Calculations on an oxygen divacancy (VO–VO) in α-quartz SiO2 in #154 (in its lowest form at each charge) with DD-r2SCAN (remark: its two charges lie on unlike sites or axes; not checked against measurements) yield an ε(−1/0) − Ev of 9.18 eV, a shift per unit pressure of the (0/-1) defect level measured from the valence band edge, ET − EV of 69 meV/GPa and a pressure coefficient of the depth of the (0/-1) charge transition level below the conduction band edge of 60 meV/GPa.

Calculations on N on S's site beside N on S's site in the same plane in free-standing monolayer 2H-MoS2 with dielectric-dependent range-separated hybrid r2SCAN (remark: such values missed their lab check) yield an ε(0/+1) − Ev of 0.23 eV, an Ec − ε(0/+1) of 2.52 eV, an ε(+1/0) vs. vacuum of -6.43 eV, an ε(−1/0) − Ev of 1.46 eV, an Ec − ε(−1/0) of 1.29 eV and an ε(0/-1) vs. vacuum of -5.20 eV.

With G0W0 from r2SCAN + r2SCAN relaxation energies, we obtain for interstitial Pt (Pt(i)) in GaN (remark: a lower state may be missing; spin-orbit coupling matters here, and is left out; less sure for a partly filled d or f shell; the host's gap may be too narrow; not converged with the cell's size; not checked against measurements) an ε(+1/+2) − Ev of 0.79 eV and an ε(0/+1) − Ev of 1.54 eV.

With DD-RSH-CAM, we obtain for a Sb atom occupying a Zr lattice site (SbZr) in HfZrO4 in #65 (remark: this method missed its lab check) an ε(−1/+1) − Ev of 4.36 eV and an Ec − ε(−1/+1) of 2.09 eV.